| compound | space group | theory | result |
|---|---|---|---|
| Ba₂LaMnSe₅ | Cmc2₁ | r2SCAN+rVV10 | occupied Mn 3d band centre relative to the VBM -2.73 eV; Se 4p orbital occupancy per atom 5.0; occupied Se 4p band centre relative to the VBM -1.72 eV |
| ordered InGa₀.₅Al₀.₅Se₃ | C2/c | r2SCAN+rVV10 | m*h,b 0.76 mₑ; effective mass of holes in a direction inclined at 20° to [101] 1.9 mₑ; effective mass of holes at 20° to the c-axis 3.6 mₑ |
| C16H10FNOS | P-1 | r2SCAN+rVV10 | Vzz(O) -14.7 ×10²¹ V/m²; quadrupole asymmetry parameter for oxygen 0.02; O quadrupolar coupling magnitude 9.07 MHz; max. NQR freq. (O) 2.72 MHz; Vzz(N) -7.75 ×10²¹ V/m²; quadrupole asymmetry parameter for nitrogen 0.38 |
| CrNb2Se4 | C2/m | r2SCAN | elastic constant C11 142 GPa; elastic constant C12 42.0 GPa; elastic constant C13 35.1 GPa; elastic constant C22 169 GPa; elastic constant C23 50.6 GPa; elastic constant C33 159 GPa |
| C3H6O2 | P21/c | r2SCAN+rVV10 | calculated direct band gap 5.56 eV |
| Ni₇GaAs₂ | I4/mmm | r2SCAN | (ρλ)_max (worst transport axis) 15.6 ×10⁻¹⁶ Ω m² |
| MgAgAuAl | F4̄3m | r2SCAN | average volume per atom 16.6 Å³ per atom |
| SrAg2AlSi | Imm2 | r2SCAN | average imaginary part of the interband relative permittivity (800–2500 nm) 12 |
| YSc2Se | Cmcm | r2SCAN | log-log slope of magnetic moment versus volume -0.11; bulk modulus 68.4 GPa |
| FrTlF3 | Fm-3m | r2SCAN | Vzz(Fr) 0.00 ×10²¹ V/m²; Vzz(F) 9.60 ×10²¹ V/m²; quadrupole asymmetry parameter for fluorine 0.00 |
| Sr₂MgAu₃Zn₄ | P4̄m2 | r2SCAN | C_abs/V of a small sphere in water (400–700 nm) 26 μm²/μm³; C_abs/V of a small sphere in water (700–1350 nm) 4.2 μm²/μm³ |
| Pb₂TmSbO₆ | C2/c | r2SCAN | conduction-band effective mass along the [101̄] axis 0.28 mₑ; electron effective mass me* along the b direction 0.55 mₑ; conduction-band effective mass along the [101] axis 0.60 mₑ |
| AuSbBr₄ | C2/c | r2SCAN+rVV10 | mean atoms-in-molecules (AIM) charge on Au 0.20 e; mean atoms-in-molecules (AIM) charge on Sb 1.40 e; mean atoms-in-molecules (AIM) charge on Br -0.40 e |
| K₂NaInCl₄ | P2/m | r2SCAN+SOC | spin-orbit-induced spin splitting in the valence band 0.00 meV; valence-band spin-splitting constant 0.00 eV Å; spin splitting of the conduction band 0.00 meV; conduction-band spin-splitting constant α 0.00 eV Å |
| Rb2TeF6 | I4/m | r2SCAN | conduction-band effective mass parallel to the ab plane 3.9 mₑ; electron effective mass along [001] 1.7 mₑ |
| C₁₉H₁₂O₂S | P1̄ | r2SCAN+rVV10 | C 2p orbital occupancy per atom 2.7; occupied C 2p band centre relative to the VBM -5.35 eV; H 1s orbital occupancy per atom 0.7; occupied H 1s band centre relative to the VBM -6.25 eV; O 2p orbital occupancy per atom 4.6; occupied O 2p band centre relative to the VBM -4.02 eV |
| CeMnSi | P4/nmm | r2SCAN | ΔHf -0.59 eV/atom |
| Ca₃Sc₂NpN₆ | C2/m | r2SCAN | electron DOS effective mass 3.0 mₑ; effective density of states in the conduction band at 300 K 1.3e+20 cm^-3; energy separation to the next conduction band of the same spin 0.08 eV; energy offset to the CBM of the other spin channel 0.04 eV; m*_DOS,h 22 mₑ; 300 K effective density of valence-band states NV 2.6e+21 cm^-3 |
| CsEuS2 | R-3m | r2SCAN+rVV10 | site-projected magnetic moment of Eu 6.32 Bohr magnetons; site-projected magnetic moment of S -0.18 Bohr magnetons |
| Ta₅NbW₆ | Immm | r2SCAN | (ρλ)_max (worst transport axis) 7.38 ×10⁻¹⁶ Ω m² |
| BiCuGe2S6 | C2/c | r2SCAN shifted to the HSE06 gap | n(589 nm) at 30° from the a axis 3.43; RI at 589 nm (10° from the c axis) 3.57; refractive index at 589 nm for light polarized along b 3.72 |
| ordered NiTe₀.₅Se₀.₅ | Amm2 | r2SCAN | (ρλ)_max (worst transport axis) 29.2 ×10⁻¹⁶ Ω m² |
| AgMnF₄ | P2₁/c | r2SCAN+U | elastic constant C44 40.2 GPa; elastic constant C55 16.1 GPa; elastic constant C66 30.5 GPa; elastic constant C15 4.5 GPa; elastic constant C25 4.9 GPa; elastic constant C35 17.4 GPa |
| Hf₂Ir₃Si | R3̄m | r2SCAN | plasma energy 4.54 eV; RMS Fermi velocity 5.35 ×10⁵ m/s; product of electrical resistivity ρ and carrier mean free path λ 13.3 ×10⁻¹⁶ Ω m²; smallest principal plasma frequency 3.86 eV; largest principal value of ωp 5.65 eV; ρλ product along the best axis 9.19 ×10⁻¹⁶ Ω m² |